Calculations on CaGa2S2Se2 [Cccm] (on the lattice of SrGa2S2Se2) with r2SCAN (remark: without LO-TO splitting) yield a highest zone-center phonon frequency of 370 cm⁻¹.
With GAM, we obtain for BaCaNi [P21/m] (+2% uniaxial strain along [100]) (remark: without LO-TO splitting) a highest zone-center phonon frequency of 170 cm⁻¹.
With PET-MAD-S 1.6 (machine-learned potential), we obtain for YGaP2 [P-4m2] (remark: without LO-TO splitting) a highest zone-center phonon frequency of 348 cm⁻¹.
With PET-MAD-S 1.6 (machine-learned potential), we obtain for Ba2Au3Ga [Pmm2] (remark: without LO-TO splitting) a highest zone-center phonon frequency of 184 cm⁻¹.